First-principles data

When BiCu6O8Br in Fm-3m is calculated with r²SCAN+U, the rigidity modulus is 55 GPa and the Young's modulus is 146 GPa.